DFT results

[r²SCAN] Bi2O3 (space group C2): theoretical density = 8.52 g/cm3, formation energy ΔEcp relative to the most competing phases = 38 meV per atom, crystal binding energy relative to isolated atoms = 3.86 eV per atom [lab value: Bi2O3 (monoclinic, P21/c): cohesive energy 3.573 eV per atom (0 K); Bi2O3 (α, P21/c): density 9.2 g/cm³ (directly measured density)]
[r²SCAN+rVV10] Be15Se17 (space group Cmm2, No. 35): theoretical density = 4.31 g/cm3, formation energy ΔEcp relative to the most competing phases = 48 meV per atom, crystal binding energy relative to isolated atoms = 4.09 eV per atom
[r²SCAN] C8PtRu2W9 (space group P-6m2, No. 187): theoretical density = 15.76 g/cm3, formation energy ΔEcp relative to the most competing phases = 78 meV per atom, crystal binding energy relative to isolated atoms = 7.66 eV per atom, N(EF) = 0.37 per eV per atom
[r²SCAN+rVV10] LaBO3 (space group C2/c): theoretical density = 5.25 g/cm3, formation energy ΔEcp relative to the most competing phases = 36 meV per atom, crystal binding energy relative to isolated atoms = 7.14 eV per atom [lab value: LaBO3 (high-temperature monoclinic, P21/m): density 5.06 g/cm³ (directly measured density)]
[r²SCAN] PtSn4 (space group Ccce, No. 68): theoretical density = 9.29 g/cm3, formation energy ΔEcp relative to the most competing phases = 43 meV per atom, crystal binding energy relative to isolated atoms = 3.96 eV per atom, N(EF) = 0.29 per eV per atom
[r²SCAN] Co18Cu11IrNi14 (space group R3m, No. 160): theoretical density = 9.60 g/cm3, N(EF) = 0.64 per eV per atom
[r²SCAN] Bi2Hf2O9Rb4 (space group R-3m, No. 166): theoretical density = 6.83 g/cm3, crystal binding energy relative to isolated atoms = 4.99 eV per atom
[r²SCAN] CoGaSc2 (space group P4/mmm, No. 123): theoretical density = 5.25 g/cm3, formation energy ΔEcp relative to the most competing phases = -17 meV per atom, crystal binding energy relative to isolated atoms = 4.44 eV per atom, N(EF) = 0.40 per eV per atom
[r²SCAN] B4LaOs4 (space group P42/n, No. 86): theoretical density = 13.46 g/cm3, formation energy ΔEcp relative to the most competing phases = -32 meV per atom, crystal binding energy relative to isolated atoms = 7.19 eV per atom, N(EF) = 0.69 per eV per atom
[GGA-PBEsol] B2CdKPt4 (space group I-42m, No. 121): theoretical density = 10.07 g/cm3, formation energy ΔEcp relative to the most competing phases = 101 meV per atom, N(EF) = 0.44 per eV per atom
[r²SCAN] B4C5Ta6 (space group C2/m, No. 12): theoretical density = 12.96 g/cm3, formation energy ΔEcp relative to the most competing phases = 108 meV per atom, crystal binding energy relative to isolated atoms = 7.94 eV per atom, N(EF) = 0.24 per eV per atom
[r²SCAN] Hg4N10Zr11 (space group P-3m1, No. 164): theoretical density = 9.17 g/cm3, formation energy ΔEcp relative to the most competing phases = 24 meV per atom, crystal binding energy relative to isolated atoms = 6.06 eV per atom, N(EF) = 0.33 per eV per atom
[r²SCAN+U+rVV10] Li2Mo2O7 (space group C2/c, No. 15): theoretical density = 3.57 g/cm3, formation energy ΔEcp relative to the most competing phases = 24 meV per atom
[r²SCAN] O5RbTi2Tl (space group C2/m, No. 12): theoretical density = 5.24 g/cm3, formation energy ΔEcp relative to the most competing phases = 29 meV per atom, crystal binding energy relative to isolated atoms = 5.62 eV per atom
[r²SCAN] Ga4Li2Mg5Te12 (space group Pc, No. 7): theoretical density = 4.36 g/cm3, formation energy ΔEcp relative to the most competing phases = 13 meV per atom, crystal binding energy relative to isolated atoms = 2.98 eV per atom
[r²SCAN] AlF (space group F-43m, No. 216): theoretical density = 1.85 g/cm3, formation energy ΔEcp relative to the most competing phases = 1631 meV per atom, crystal binding energy relative to isolated atoms = 3.18 eV per atom
[GGA-PBEsol] KBi3O5 (space group Pc): theoretical density = 7.50 g/cm3, formation energy ΔEcp relative to the most competing phases = 54 meV per atom
[r²SCAN] CdN2Si (space group Pna21, No. 33): theoretical density = 5.91 g/cm3, formation energy ΔEcp relative to the most competing phases = 17 meV per atom, crystal binding energy relative to isolated atoms = 4.55 eV per atom
[r²SCAN] FeCo2Ni2 (space group I4/mmm): theoretical density = 8.85 g/cm3, formation energy ΔEcp relative to the most competing phases = 57 meV per atom, crystal binding energy relative to isolated atoms = 4.73 eV per atom, N(EF) = 0.54 per eV per atom
[r²SCAN+rVV10] Al4Cd2Cr6Te15 (space group P31m, No. 157): theoretical density = 5.44 g/cm3, formation energy ΔEcp relative to the most competing phases = 29 meV per atom, crystal binding energy relative to isolated atoms = 3.35 eV per atom, N(EF) = 0.26 per eV per atom
[r²SCAN] Ba10CuK4Nb15O50 (space group P2/m, No. 10): theoretical density = 5.26 g/cm3, formation energy ΔEcp relative to the most competing phases = 27 meV per atom, crystal binding energy relative to isolated atoms = 6.33 eV per atom
[r²SCAN] ordered MgSe0.5S0.5 (space group Pmmn, No. 59): theoretical density = 3.49 g/cm3, formation energy ΔEcp relative to the most competing phases = 39 meV per atom, crystal binding energy relative to isolated atoms = 3.76 eV per atom
[r²SCAN+U] Cs3Mo3(PO4)(SO4)5 (space group P1): theoretical density = 3.65 g/cm3, formation energy ΔEcp relative to the most competing phases = 15 meV per atom
[r²SCAN] In5Ga2N7 (space group P21): theoretical density = 6.76 g/cm3, formation energy ΔEcp relative to the most competing phases = 15 meV per atom, crystal binding energy relative to isolated atoms = 3.90 eV per atom
[r²SCAN+rVV10] Al3In4MgN12SbSnZn2 (space group P1, No. 1): theoretical density = 5.84 g/cm3, formation energy ΔEcp relative to the most competing phases = 31 meV per atom, crystal binding energy relative to isolated atoms = 4.33 eV per atom
[r²SCAN] MoNbS4 (space group Pmmn, No. 59), without spin polarization: theoretical density = 4.50 g/cm3, crystal binding energy relative to isolated atoms = 5.06 eV per atom, N(EF) = 0.39 per eV per atom
[r²SCAN] Ca2MoO12P2Th (space group I41/amd, No. 141): theoretical density = 4.58 g/cm3, formation energy ΔEcp relative to the most competing phases = 33 meV per atom, crystal binding energy relative to isolated atoms = 6.16 eV per atom
[rev-vdW-DF2] S4TaZr (space group Pmc21, No. 26): theoretical density = 5.28 g/cm3, formation energy ΔEcp relative to the most competing phases = 41 meV per atom, N(EF) = 0.35 per eV per atom
[r²SCAN] Ni3Pb2Sn (space group P-3m1, No. 164): theoretical density = 9.81 g/cm3, formation energy ΔEcp relative to the most competing phases = 105 meV per atom, crystal binding energy relative to isolated atoms = 3.79 eV per atom, N(EF) = 0.61 per eV per atom
[r²SCAN] Hf3ScTi5 (space group P-62m, No. 189): theoretical density = 7.71 g/cm3, formation energy ΔEcp relative to the most competing phases = 25 meV per atom, N(EF) = 0.55 per eV per atom
[r²SCAN] Ni3S8 (space group R-3, No. 148): theoretical density = 4.03 g/cm3, formation energy ΔEcp relative to the most competing phases = 55 meV per atom, crystal binding energy relative to isolated atoms = 3.71 eV per atom, N(EF) = 0.32 per eV per atom
[r²SCAN] HgOTi2 (space group P-3m1, No. 164): theoretical density = 9.09 g/cm3, formation energy ΔEcp relative to the most competing phases = 114 meV per atom, crystal binding energy relative to isolated atoms = 4.54 eV per atom, N(EF) = 0.69 per eV per atom